Compound, Symmetry, Case, Functional, Result
Mg2Ag2Sr3P4, No. 164, -, rMS-RPBEl, calculated smallest direct gap 0.902 eV
NaK3S4O10, No. 6, -, r2SCAN meta-GGA, volume 16.4 Å³ per atom
AgKO2, No. 15, -, r2SCAN meta-GGA, mean distance from the K site to its 6 nearest neighbours 2.785 Å
ZnNi2V, No. 123, fixed VRu2Zn cell, vdW-DF-cx, density of states within about 0.2 eV of the Fermi level 1.136 states/eV per atom; mean Fermi velocity 2.394 10⁵ m/s; spin polarisation near the Fermi level 15.44 %; largest spin moment on one atom 0.983 μB